Simulation summary

transition-state theory on ωB97M-V//r²SCAN+rVV10 gives the reaction O-H* + Ru(EtCp)(dmpd) → O-Ru(EtCp)* + Hdmpd (Ru(EtCp)(dmpd) = (2,4-dimethylpentadienyl)(ethylcyclopentadienyl)ruthenium) on methyl-functionalized amorphous SiO2 (model of SiOCH) with 2.8 Si-CH3/nm² and 1.4 OH/nm² (1.45 nm² cell, gas at 10 Pa) (remark: r2SCAN+rVV10 missed its lab check on sticking probabilities; one patch of a glass that a learned potential made; the product can fall back, so it assumes a further step that takes 1 s; the saddle may be that of another motion; the slab may have a lower form) a log10 of the net turnover frequency in s⁻¹ at 150 °C, neglecting competing reactions of -8.0, a log10 of the net turnover frequency in s⁻¹ at 250 °C, neglecting competing reactions of -6.1, a log10 of the net turnover frequency in s⁻¹ at 350 °C, neglecting competing reactions of -5.2 and a log10 of the net turnover frequency in s⁻¹ at 450 °C, neglecting competing reactions of -4.6.
transition-state theory on r²SCAN+rVV10 gives the reaction HfCp(NMe2)3 → C11H22HfN3* + H* (by C-H scission; HfCp(NMe2)3 = (cyclopentadienyl)tris(dimethylamido)hafnium) at a full inhibitor layer of acetic acid (bound by AcOH → C2H3O2* + ½ H2; 7.4 per nm²) on pristine W(110) (1.48 nm² cell, gas at 10 Pa) (remark: not checked against measurements; from a constrained structure, not a true saddle; the final products' energy is unknown; the inhibitors move aside, over an unknown barrier; with estimated vibrations) a log10 of the net turnover frequency in s⁻¹ at 150 °C, neglecting competing reactions of -47.4, a log10 of the net turnover frequency in s⁻¹ at 250 °C, neglecting competing reactions of -39.7 and a log10 of the net turnover frequency in s⁻¹ at 350 °C, neglecting competing reactions of -34.5.
transition-state theory on optB88-vdW//r²SCAN+rVV10 predicts that the reaction N-H* + HfCl4 → N-HfCl3* + HCl at a full inhibitor layer of HCOOH (bound by HCOOH + NH2* → CHO2* + NH3; 4.3 per nm²), less one molecule per cell, on a-Si3N4 with 4.3 NH2/nm² and 4.3 NH/nm² (1.16 nm² cell, gas at 10 Pa) (remark: not checked against measurements; its edge-sharing tetrahedra may be unusually reactive; one patch of a glass that a learned potential made; the slab has a lower form; with estimated vibrations) has a log10 of the net turnover frequency in s⁻¹ at 150 °C, neglecting competing reactions of -5.8, a log10 of the net turnover frequency in s⁻¹ at 250 °C, neglecting competing reactions of -1.8 and a log10 of the net turnover frequency in s⁻¹ at 350 °C, neglecting competing reactions of -0.6.
transition-state theory on rev-vdW-DF2//r²SCAN+rVV10 predicts that the reaction [C2H3O2]* + AlMe2(OiPr) → Me* + [C2H3O2]AlMe(OiPr)* (AlMe2(OiPr) = isopropoxodimethylaluminium) at a full inhibitor layer of acetic acid (bound by AcOH → C2H3O2* + ½ H2; 7.6 per nm²) on pristine Ru(0001) (1.57 nm² cell, gas at 10 Pa) (remark: not checked against measurements; the product can fall back, so it assumes a further step that takes 1 s; with estimated vibrations) has a log10 of the net turnover frequency in s⁻¹ at 150 °C, neglecting competing reactions of -14.7, a log10 of the net turnover frequency in s⁻¹ at 250 °C, neglecting competing reactions of -12.4 and a log10 of the net turnover frequency in s⁻¹ at 350 °C, neglecting competing reactions of -11.6.
transition-state theory on optB88-vdW//r²SCAN+rVV10 predicts that the reaction O-H* + Hf(NMe2)4 → O-Hf(NMe2)3* + HNMe2 (Hf(NMe2)4 = tetrakis(dimethylamido)hafnium) at a full inhibitor layer of acetic acid (bound by AcOH + OH* → C2H3O2* + H2O; 5.4 per nm²), less one molecule per cell, on a-Al2O3 slab with 7.2 surface OH per nm² (1.11 nm² cell, gas at 10 Pa) (remark: not checked against measurements; from a constrained structure, not a true saddle; one patch of a glass that a learned potential made; the reference layer relaxed to a lower form; the slab has a lower form; with estimated vibrations) has a log10 of the net turnover frequency in s⁻¹ at 150 °C, neglecting competing reactions of -19.0, a log10 of the net turnover frequency in s⁻¹ at 250 °C, neglecting competing reactions of -16.5 and a log10 of the net turnover frequency in s⁻¹ at 350 °C, neglecting competing reactions of -14.8.
transition-state theory on rev-vdW-DF2//r²SCAN+rVV10 predicts that the reaction tBuCOOH → C5H9O2* + H* (by C-H scission; tBuCOOH = pivalic acid) on pristine Cu(111) (0.88 nm² cell, gas at 10 Pa) (remark: this method missed its lab check on sticking probabilities; assumes that the H is carried off; with estimated vibrations) has a log10 of the net turnover frequency in s⁻¹ at 150 °C, neglecting competing reactions of -11.4, a log10 of the net turnover frequency in s⁻¹ at 250 °C, neglecting competing reactions of -9.2, a log10 of the net turnover frequency in s⁻¹ at 350 °C, neglecting competing reactions of -7.7 and a log10 of the net turnover frequency in s⁻¹ at 450 °C, neglecting competing reactions of -6.5.
transition-state theory on ωB97M-V//r²SCAN+rVV10 gives the reaction N-H* + butanal → N-(butanal·H)* on AlN(0001), with NH2 on three in four of the top Al atoms and NH3 on the rest (1.00 nm² cell, gas at 10 Pa) (remark: r2SCAN+rVV10 missed its lab check on sticking probabilities; a lower, reacted state exists; the polar slab has an unscreened field; the product can fall back, so it assumes a further step that takes 1 s) a log10 of the net turnover frequency in s⁻¹ at 150 °C, neglecting competing reactions of -16.5, a log10 of the net turnover frequency in s⁻¹ at 250 °C, neglecting competing reactions of -16.2, a log10 of the net turnover frequency in s⁻¹ at 350 °C, neglecting competing reactions of -16.1 and a log10 of the net turnover frequency in s⁻¹ at 450 °C, neglecting competing reactions of -15.9.
transition-state theory on rev-vdW-DF2//r²SCAN+rVV10 gives the reaction Mo(NtBu)2(NMe2)2 → Mo(NtBu)2(NMe2)* + NMe2* (Mo(NtBu)2(NMe2)2 = bis(tert-butylimido)bis(dimethylamido)molybdenum) at a full inhibitor layer of acetic acid (bound by AcOH → C2H3O2* + ½ H2; 5.6 per nm²) on pristine TiN(100) (1.78 nm² cell, gas at 10 Pa) (remark: not checked against measurements; a higher saddle may lie on the way; a surface atom is drawn up, over an unknown barrier; from a constrained structure, not a true saddle; its electronic state is in doubt; the inhibitors move aside, over an unknown barrier; the product can fall back, so it assumes a further step that takes 1 s; with estimated vibrations) a log10 of the net turnover frequency in s⁻¹ at 150 °C, neglecting competing reactions of -56.0, a log10 of the net turnover frequency in s⁻¹ at 250 °C, neglecting competing reactions of -49.0 and a log10 of the net turnover frequency in s⁻¹ at 350 °C, neglecting competing reactions of -44.2.
transition-state theory on rev-vdW-DF2//r²SCAN+rVV10 gives the reaction C6H9* + H* → BuCCH at a full inhibitor layer of 1-hexyne (bound by BuCCH + OH* → C6H9* + H2O; 5.0 per nm²) on a-HfO2 slab with 6.7 surface OH per nm² (1.19 nm² cell) (remark: r2SCAN+rVV10 missed its lab check on layers' densities and losses; one patch of a glass that a learned potential made; the loss may only thin the layer; the reference surface relaxed to a lower form) a log10 of the net turnover frequency in s⁻¹ at 150 °C, neglecting competing reactions of 7.6, a log10 of the net turnover frequency in s⁻¹ at 250 °C, neglecting competing reactions of 8.8, a log10 of the net turnover frequency in s⁻¹ at 350 °C, neglecting competing reactions of 9.5 and a log10 of the net turnover frequency in s⁻¹ at 450 °C, neglecting competing reactions of 10.1.